| formula | symmetry | system | method | remark | result | experiment |
|---|---|---|---|---|---|---|
| KRbIn₂As₂O | Cm | under +1.5% shear between [010] and [100] | DFT-PBEsol | without LO-TO splitting | maximum zone-center phonon frequency (no LO-TO splitting) 563 cm⁻¹ | - |
| orthorhombic germanium monosulfide | - | - | TM | - | calculated energy band gap 1.19 eV | band gap 1.77 eV (298 K) |
| rock salt tantalum carbide | - | [111] axis strained uniaxially by +1.5% | DFT-r2SCAN | - | density of states N(E) averaged over approximately E_F ± 0.2 eV 0.302 states/eV per atom; ⟨v_F⟩ 9.872 10⁵ m/s; E_strain 3.417 meV/atom; uniaxial tensile stress (negative in compression) 6.725 GPa | - |
| In₂Au₃Sb₅ | R3m | - | MACE-MPA-0 (machine-learned potential) | - | formation enthalpy 0.02 eV per atom | - |